Calculated properties

| compound | symmetry | case | theory | remark | result |
|---|---|---|---|---|---|
| wurtzite ZnS with Mg on 4.17% of the cation sites | - | stress-free, one quasi-random Zn46Mg2S48 cell | r2SCAN+rVV10 | not checked against measurements | longitudinal bulk acoustic wave velocity along the c axis, open circuit 6.11 km s⁻¹ |
| reaction HCOOH* → HCO* + OH* on Rh(211) precovered with 1.7 hfac per nm² | - | 1.78 nm² cell, hfac: hexafluoroacetylacetonate | harmonic transition-state theory on r2SCAN+rVV10//rev-vdW-DF2 | the same calculation in rev-vdW-DF2 missed its lab check on clean surfaces' barriers; the layer has a lower arrangement that the search missed; the search may have missed a lower arrangement of the layer; the slab's lower magnetic state isn't used | log10 k_fwd (s⁻¹) at 200 °C 4.7; log10 k_fwd (s⁻¹) at 300 °C 6.1; log10 k_fwd (s⁻¹) at 400 °C 7.0; log₁₀(k_−1/s⁻¹), reverse step, per site with θ = 1 for each reacting adsorbate, T = 300 °C 1.1 |
| α-cristobalite SiO2(101) with 4.9 single silanols per nm² | - | reaction O-Ta(NMe2)4* + NH2 → O-Ta(NMe2)3(NMeCH2)* + NH3 (hydrogen abstraction by a radical; following O-H* + Ta(NMe2)5 → O-Ta(NMe2)4* + HNMe2; the grafted Ta is bonded to one O of the surface), 1.63 nm² cell | RPBE//r2SCAN+rVV10 | not checked against measurements; depends by tenths of an eV on whether the radical is hydrogen-bonded; depends on whether the radical takes a hydrogen bond | activation energy from the adsorbed state -0.02 eV; TS energy relative to isolated reactants -0.05 eV; reverse barrier height measured from the adsorbed product state 0.95 eV; overall activation energy (maximum energy increase from any state to any later state, including desorption) 0.00 eV |
| pristine Si-O bond near the interface of a HfO2/SiO2 stack on the Si(110) substrate | - | 1.0 Å into the amorphous SiO2 from interface 1, the upper (110) face of Si against SiO2, total charge 0, reaction: among the atoms of Si-O + HF, a step that breaks O-H and F-H and forms O-H, Si-F, O-Hf and Si-F | RPBE | one path at one site in one model; not checked against measurements | ΔE_rxn 0.48 eV |
| (2×2)-O/Ir(111), 0.25 ML in fcc hollow sites | - | gain peak (mostly the C-H stretch of CH2 bonded to two C; the lower in wavenumber of 2 such) in the infrared difference spectrum (after less before, reacting groups only, field normal to the surface, 20 cm-1 line width) of the step Ru(EtCp)2 → C14H17Ru* + H* (Ru(EtCp)2 dissociates at a C-H bond of an ethyl's CH3), in-plane cell area of 1.0 nm² | r2SCAN+rVV10 | such values missed their lab check in r2SCAN+rVV10; the product may have lower forms | harmonic vibrational wavenumber ν̃ 2779 cm-1 |
| clean AlN(10-10) surface | - | reaction AsH3(g) → AsH2* + H* (dissociative adsorption; AsH2 goes to the Al atom and H to the N atom) at two top atoms that face each other across a trough (bare Al and bare N), in-plane supercell area of 1.23 nm² | HSE06-D3(BJ)//r2SCAN+rVV10 | its k-points omit Γ, so the gap may be too wide | calculated thin-slab band gap including surface states before the reaction 4.17 eV; slab HOMO energy vs. vacuum before reaction -6.33 eV; E_LUMO of the slab vs. vacuum (before the step) -2.16 eV; calculated band gap E_g of the thin slab with surface states at the transition-state geometry 3.84 eV; calculated final-state thin-slab band gap (products adsorbed, surface states included) 3.16 eV |
| H-covered Si(111) with one H adsorbed on each first-layer Si atom | - | recoil ejection of H from the surface, θ = 25° from the outward normal, φ random over open azimuths, highest atom H bound to the surface by 1 H-Si bond, 1.15 nm² cell, T = 0 K | RPBE on r2SCAN geometries | the same calculation in r2SCAN missed its lab check on differences between elements' cohesive energies | energy cost of removing a neutral hydrogen atom with all atomic positions fixed 3.36 eV |
| interstitial H near the interface of HfO2 on Ge(001) | - | 1.4 Å into the amorphous HfO2 from interface 2, the lower (001) face of Ge against HfO2, bonded to 1 O at charge +1, bonded to 2 Hf at charge -1 | HISS | one site in one model; one charge is only metastable; includes a wider rearrangement of the stack; its depth differs with its charge; the same calculation in HSE06 missed its lab check | (+1/-1) charge transition level above the Ge VBM 2.42 eV |
| adsorbed Ru monomer on Pt(111) stretched biaxially by 1.5% | - | - | PBEsol | - | nearest Pt neighbor distance in the transition-state geometry of the most favorable hop 2.38 Å; transition-state height above the clean surface's topmost atom, for the lowest-barrier hop 1.68 Å; Bader charge at the transition state of the lowest-barrier hop 0.43 e; adatom local spin magnetic moment, magnitude, by Hirshfeld analysis at the saddle of the minimum-barrier hop 2.24 μB |
| HCl dissociation (HCl* → Cl* + H*) on IrSi(011) (b < a < c), Si terminated, at a P precoverage of 10.2 per nm² | - | in-plane cell area 1.57 nm² | rev-vdW-DF2 | this method missed its lab check on clean surfaces' barriers; the surface itself rearranges; the layer rearranges into a higher form than its reference, and a lower one may exist; an adsorbed state may be short-lived | activation energy of the reverse reaction from the separately adsorbed products 0.75 eV |
| zirconium trialuminide (Al3Zr) | No. 139 | free-standing 0.62 nm diameter [100] nanowire, D0₂₃-type, 7 atoms per period along the axis, Al5Zr2 | PBEsol on rescaled r2SCAN geometries | not checked against measurements | energy per atom relative to the bulk crystal at 0 K (excess atoms referenced to Zr metal) 1.480 eV/atom; surface energy per nominal area at 0 K (excess atoms referenced to Zr metal) 2.14 J/m^2 |
| one N atom replacing one O atom in amorphous Ga-Zn oxide (Ga:Zn atomic ratio 5:1) | - | at an O site with original Ga–O bond lengths of 1.84, 1.88 and 1.90 Å, E_F at the CBM, referenced to ½N2 and ½O2 | DD-PBE0 | a learned potential made the glass; not checked against measurements, and a related check on crystals missed; a single hole may be bound too weakly; one site in one model | energy required to form the defect in charge state 0 4.48 eV |
| BH2 adsorbed on Mo(110) precovered with 2.3 (Cp) per nm² | - | 1.75 nm² cell | r2SCAN+rVV10//rev-vdW-DF2 | the same calculation in rev-vdW-DF2 missed its lab check on clean surfaces | ΔE_f [BH3(g)/H2(g) reference] -2.77 eV |
| hydroxylated monoclinic HfO2(001), with 7.6 bridging OH per nm² | - | C atom (bonded to O and 2 C, and to O of the surface) of intact adsorbed hexafluoroacetylacetone (enol), coverage 0.95 per nm² | PBEsol ΔSCF on r2SCAN+rVV10 geometries | not checked against measurements; at best metastable, as a reacted form is lower | C 1s core-level shift vs. gas-phase hexafluoroacetylacetone (reference C bonded to O and 2 C, 1.23, 1.43 and 1.54 Å from its non-H neighbours) -0.36 eV |
| rutile GeO2 | P42/mnm | Co on Ge's site, net spin 1 μB at charge 0 and 0 μB at charge -1 | HSE06 | - | ΔQ in the one-dimensional configuration coordinate diagram (0/-1) 0.86 amu^½ Å; largest atom displacement on changing charge state, 0/-1 0.05 Å |
| wurtzite Al0.75Sc0.25N doped with O (6.25% of anion sites), charge-compensated by cation vacancies (2.08% of cation sites) | - | film orientation (0001), +2% biaxial strain, single quasi-random Al35Sc12N45O3 supercell, lowest unconstrained path located for switching 48 formula units | PBEsol | not checked against measurements | barrier height for polarization switching 54.9 meV per formula unit |